Computed values

C6H4ClNO2 (#2) by HISS -> calculated Eg 4.96 eV
Nb2La2PbO9 (#139), cell parameters taken from BaLa2Nb2O9 by r2SCAN meta-GGA -> calculated Eg 1.89 eV